RPBE//r2SCAN+rVV10 predicts that the reaction AlMe3 → AlMe2* + Me* (dissociative adsorption) on clean ruthenium (0001) surface (1.01 nm² cell) (remark: not checked against measurements) has an adsorption energy prior to reaction, negative for binding of -0.29 eV and a reaction energy ΔE, separated reactants → product of -0.77 eV.

HSE06-D3(BJ) on r2SCAN+rVV10 geometries predicts that one He atom on free-standing monolayer 1H-WS2 with two S vacancies, one in each face and as close as they can be (at the transition state for passing through) (remark: bonds of the sheet break open) has a calculated Γ-point band gap (79-atom sheet supercell) of 1.09 eV.

DFT-r2SCAN predicts that an O atom (bonded to 3 Ga; 3.75 Å from the defect) at interstitial H (charge -1; as a hydroxyl; nearest metals Ga at 2.3 Å, Zn at 2.4 Å, Ga at 2.5 Å, Ga at 2.6 Å and Ga at 2.7 Å) in amorphous Ga-Zn oxide (Ga:Zn = 5:1) (remark: not checked against measurements; a learned potential made the glass; metals trap two of the electrons, and in HSE06 such forms are almost never as stable as charge +1; includes a lasting rearrangement of the glass; without the cell's charged background, about 0.2 eV higher per unit of positive charge; with the core hole its sign may differ) has an O 1s BE shift (initial state only) vs. mean O BE of the defect-free film of 1.16 eV and an O 1s binding energy shift in the initial-state approximation, relative to the same atom without the defect of 0.28 eV.

DFT-HSE06 predicts that Ti₂SnC MAX phase (remark: not checked against measurements) has a total Fermi surface area, summed over both spins of 23.3 Å⁻², a ⟨v_F⟩ of 6.93 ×10⁵ m/s and a DOS at E_F of 0.334 states/(eV atom).

r2SCAN+rVV10 predicts that In4/Cu(111) (lowest flat-lying form) has a shortest In-In bond length in the cluster of 3.03 Å, a closest contact with a surface Cu atom of 2.60 Å, a total Bader charge of the cluster of 0.92 e, a net spin magnetization of the cluster by Hirshfeld partitioning of 0.0 Bohr magnetons and an adhesion energy of the cluster to the support, without cluster relaxation energy (positive = attractive) of 6.99 eV.

DFT-r2SCAN gives an O atom (bonded to 2 In and 3 Zn; 3.18 Å from the defect) at an O vacancy holding one H (charge -1; as H on metal; the missing O was bonded to 2 In and 1 Zn; nearest metals In at 1.6 Å, In at 1.8 Å, Zn at 2.3 Å, In at 3.2 Å and In at 3.3 Å) in amorphous InZnO_x (In/Zn = 1/1) (remark: not checked against measurements; a learned potential made the glass; the structure isn't a minimum in HSE06; it may ionize in a larger cell; metals trap two of the electrons, and in HSE06 such forms are almost never as stable as charge +1; without the cell's charged background, about 0.2 eV higher per unit of positive charge; with the core hole its sign may differ) an O 1s BE shift (initial state only) vs. mean O BE of the defect-free film of 0.07 eV and an O 1s binding energy shift in the initial-state approximation, relative to the same atom without the defect of 0.03 eV.

ωB97M-V/C-PCM//B3LYP-D4 gives the wet-etch step in which aqueous Cl⁻ breaks the Mo-O bond of the MoO₃ cluster model MoO₂(OH)-OMoO₂OH (3 further explicit waters, etchant at 1 mol/L, a path on which the metal first binds the new group) (remark: this method missed its lab check; the vibrations don't confirm a saddle; includes the metal's uptake of water; the metal may hold too few waters; forms with a further bridge, which can be much lower, were left out) a Gibbs free energy of TS2 (Mo–O bond cleavage) relative to the separated reactants at 25 °C of 9.5 kJ mol⁻¹.

ωB97X-D3(BJ) gives gaseous Hf(NMe2)3(OEt) (name: tris(dimethylamido)(ethoxo)hafnium) a Hirshfeld partial charge on hafnium of 0.73 e, a charge per NMe2 ligand (Hirshfeld) of -0.16 e and a Hirshfeld partial charge of the ethoxo group of -0.23 e.

scalar-relativistic r2SCAN predicts that the isolated neutral Ge–Bi diatomic system (lowest electronic state found, positive if the Bi end is positive) has a dipole moment at a separation of 1.4 Å of 0.46 D, a dipole moment at a separation of 1.5 Å of 0.44 D, a dipole moment at a separation of 1.6 Å of 0.41 D, a dipole moment at a separation of 1.8 Å of 0.36 D, a dipole moment at a separation of 2 Å of 0.30 D and a dipole moment at a separation of 2.2 Å of 0.20 D.

HSE06 on r2SCAN+rVV10 geometries gives wurtzite ZnO with Be on 16.7% of the cation sites (stress-free, one quasi-random Zn40Be8O48 cell, uniform polarization reversal through the layered hexagonal structure) (remark: not checked against measurements) a polarization switching barrier of 177.0 meV per formula unit.

r2SCAN+rVV10//rev-vdW-DF2 gives the Co(CH₃)Cl* fragmentation step giving CoCl* + CH₃* on a CoAl(110) slab with an Al/Co mixed termination (remark: this method puts whole depositions too far uphill; the energy of spin polarization is rev-vdW-DF2's; the program warned about an electronic state; the slab's lower magnetic state isn't used) an energy change of the surface reaction, each species adsorbed on its own of -0.40 eV.

binary-encounter-Bethe (BEB) theory on Hartree-Fock orbitals with an ωB97M-V threshold predicts that gaseous TiCl3(StBu) (name: (tert-butanethiolato)trichlorotitanium) (remark: not checked against measurements; Hartree-Fock's electronic state may differ from DFT's) has an electron-impact ionisation rate coefficient for Maxwellian electrons at kT = 2 eV of 4.3e-16 m³/s, an electron-impact ionisation rate coefficient for Maxwellian electrons at kT = 3 eV of 4e-15 m³/s, an electron-impact ionisation rate coefficient for Maxwellian electrons at kT = 5 eV of 2.9e-14 m³/s and an electron-impact ionisation rate coefficient for Maxwellian electrons at kT = 10 eV of 1.7e-13 m³/s.

LC-ωPBE-D3(BJ)/SMD//B3LYP-D4 gives the aqueous oxidation of the Si-H bond of Si(OSiH3)(SiH3)(OH)-H (a cluster model of silicon with oxygen) by peracetic acid (3 further explicit waters, etchant at 1 mol/L, multistep oxidation) (remark: this method missed its lab check) a free energy of the pre-reaction complex with respect to the isolated reactants at 25 °C of 17.2 kJ mol⁻¹, a first transition-state Gibbs energy referenced to infinitely separated reactants (silicon–oxygen bond formation and 2 hydrogen transfers, 25 °C) of 62.0 kJ mol⁻¹, a ΔG_IM relative to the sum of the isolated reactants (adduct intermediate, T = 25 °C) of 67.9 kJ mol⁻¹, a G(TS2) − G(separated reactants) for H–O bond making, Si–H and O–O bond breaking and H transfer at 25 °C of 110.6 kJ mol⁻¹ and a relative free energy of the product complex (PC) at 25 °C, with the sum of the isolated reactants set to zero of -442.1 kJ mol⁻¹.

PBEsol (partly with r2SCAN force constants) + T-matrix and Boltzmann transport gives interstitial Fe in diamond cubic Si (space group Fd-3m) (neutral, 2 unpaired electrons, 1e20 defects/cm³) (remark: the same calculation in r2SCAN missed its lab check; leaves out scattering by the defect's spin or reorientation; from a small supercell, whose images affect the defect strongly) a lattice thermal conductivity (LTC) at T = 200 K of 118 W/(m K), a lattice thermal conductivity (LTC) at T = 400 K of 58.9 W/(m K) and a lattice thermal conductivity (LTC) at T = 600 K of 39.9 W/(m K).

scalar-relativistic r2SCAN gives the isolated neutral Rb–Cs diatomic system (lowest electronic state found, spin-unrestricted) an expectation value of the S² operator with the atoms 3.75 Å apart of 0.14.

rev-vdW-DF2 on r2SCAN+rVV10 geometries gives the reaction Si-CH3 + HF → Si-F + CH4 of one molecule with one Si-CH3 bond in methylated silica glass (SiCOH) with equal numbers of methyl groups and Si atoms (simulation cell Si₂₂C₂₂O₃₃H₆₆) (at one 1.85 Å bond picked for a low transition state, with the attacked Si bonded to 2 O and 2 C, and the leaving C to 3 H and 1 Si at angles of 111°, 111° and 113° to the bond) (remark: not checked against measurements; the glass is a bond-switching model) an energy of the pre-reaction complex relative to the gas-phase molecule and the bare glass of -0.46 eV.

ωB97M-V//ωB97X-D3(BJ) gives the gas-phase reaction e + GeH₂(GeH₃) → GeH₃⁺ + GeH₂ + 2e (remark: not checked against measurements) a thermochemical threshold at 0 K of 9.70 eV.

a collision-limit estimate on ωB97M(2)//PBE0-D3(BJ) gives the gas-phase reaction TiF3(OH) → TiF3 + OH (remark: not checked against measurements) an upper bound on log10(k∞/s⁻¹) at 200 °C of -31.9, an upper bound on log10(k∞/s⁻¹) at 300 °C of -23.4 and an upper bound on log10(k∞/s⁻¹) at 400 °C of -17.4.

ωB97M-V/C-PCM//B3LYP-D4 predicts that the Si–C cleavage reaction of Si(OH)₃-CH(SiH₃)₂ (a cluster modeling SiC or SiCO) with HF in water (3 further explicit waters, etchant at 1 mol/L, associative path) (remark: this method missed its lab check; the change with temperature is unreliable) has a log10 of the Eyring rate constant per bond (s⁻¹) at 80 °C and 1 M etchant of -10.2.

LC-ωPBE-D3(BJ)/SMD//B3LYP-D4 predicts that the Sn-N bond-breaking reaction in wet etching of an oxidized tin nitride surface (modeled as the cluster Sn(OH)₃-NHSn(OH)₃) by aqueous HCl (3 further explicit waters, etchant at 1 mol/L, its parts already together, a path on which the metal first binds the new group) (remark: this method missed its lab check; the metal has fewer neighbors than in many solids, so may react far more easily than its film; the metal may hold too few waters; ωB97M-V's barriers on metals are below measured ones; forms with a further bridge, which can be much lower, were left out) has a Gibbs free energy of activation ΔG‡ at 25 °C for the greatest climb from the reactants or any previously reached minimum of 53.6 kJ mol⁻¹ and a log10(k_Eyring/s⁻¹) per bond at 25 °C with 1 mol/L pre-associated etchant of 3.4.

harmonic transition-state theory on optB88-vdW//rev-vdW-DF2 predicts that SiCl₃CH₂CHCH₂* → CH₂CHCH₂* + SiCl₃* on Si-terminated IrSi(011) (lattice parameters b < a < c) (remark: the same calculation in rev-vdW-DF2 missed its lab check on barriers) has a log10 of the forward rate constant in s⁻¹ at 200 °C of -1.1, a log10 of the forward rate constant in s⁻¹ at 300 °C of 1.6, a log10 of the forward rate constant in s⁻¹ at 400 °C of 3.4, a base-10 logarithm of the per-site reverse rate constant in s⁻¹ at 300 °C and unit coverages of -7.8 and a log₁₀ of the surface reaction probability per collision from the gas phase at 300 °C of -6.7.

RPBE ΔSCF on r2SCAN+rVV10 geometries predicts that a C atom (in C2H5Zn; bonded to 2 H, C and Zn) of reacted ZnEt2 (split into C2H5Zn (on Al) and C2H5 (on Al)) on bare Al(111) slab (coverage 0.91 per nm²) (remark: its lab check passed, but had no case like this; other products may be lower) has a C 1s binding energy (referenced to the Fermi level, calibrated to one measured line) of 283.42 eV.

LAK on r2SCAN geometries gives an O atom (bonded to 3 In; 3.47 Å from the defect) at interstitial H (charge -1; as H on metal; nearest metals In at 1.9 Å, In at 1.9 Å, In at 3.0 Å, In at 3.1 Å and In at 3.4 Å) in amorphous InZnO_x (In/Zn = 2/1) (remark: such values missed their lab check; a learned potential made the glass; the structure isn't a minimum in HSE06; usually not the lowest form at this charge) an electric quadrupole coupling constant C_Q of the O-17 nucleus of 4.95 MHz.

HSE06 on r2SCAN geometries gives an O atom (neighbours In at 2.11 Å (which has 5 O), In at 2.17 Å (5 O), In at 2.20 Å (5 O); 2.7 Å from the defect) at interstitial H (charge -1; as H on metal; nearest metals Zn at 1.7 Å, In at 2.0 Å, In at 2.8 Å, In at 3.0 Å and Zn at 3.1 Å) in amorphous oxide with a metal composition of In:Ga:Zn = 5:1:6 (remark: such values missed their lab check; a learned potential made the glass; usually not the lowest form at this charge) an electric quadrupole coupling constant C_Q of the O-17 nucleus of 3.45 MHz and an EFG asymmetry parameter η of 0.66.